According to r2SCAN ΔSCF, a Cd–Se defect pair (Cd_{In}–Se_{P}) in InP (charge 0, atom: Se with 3 In at 2.68 Å and 1 Cd at 2.77 Å, part of the defect) (remark: such values missed their lab check, which had only other elements; one k-point can split like atoms by about 0.3 eV) has a Se 3d XPS chemical shift vs. Se on the P site (q = +1) of -0.43 eV, a Se 3d BE shift due to initial-state effects, relative to the Se-on-P defect at q = +1 of -0.47 eV and a core-hole screening contribution to the Se 3d binding-energy shift with respect to substitutional Se_P with charge +1 of 0.04 eV.